Computed values

Calculations on the (10-10) surface of MgLaAu2Zn2 [P-3m1] (3.9 Å film) with AM05 yield a calculated electronic band gap of 0.00 eV. Calculations on the (11-20) surface of Co5Cu2 [R-3m] (6.2 Å film) with DFT-r2SCAN yield a total magnetic moment per atom of 1.34 μB/atom.